Calculated properties

formula	symmetry	case	functional	remark	result
β-Si3N4(0001) with 6.0 NH2 and 6.0 NH per nm²	-	etch step (*N)SiF3 + HF(g) → *NH + SiF4(g) (HF breaking the last Si-N back bond; once the site has reacted with 2 HF; the site also has a dative bond), 1.50 nm² cell	RPBE//r2SCAN+rVV10	r2SCAN+rVV10 missed its lab check on barriers; a higher saddle may lie on the way; other bonds change too; the reference surface relaxed to a lower form; the saddle covers only a later part of the step	activation barrier (from the adsorbed state) 1.01 eV; transition-state energy (relative to the separated reactants) 0.44 eV; overall barrier (largest rise from any state to a later one, desorption included) 1.01 eV
InAl3As4	P-43m	Li on Al's site, an ordered alloy	DD-RSH-CAM	a further charge may be stable	highest stable charge 0.00 e; lowest stable charge -2 e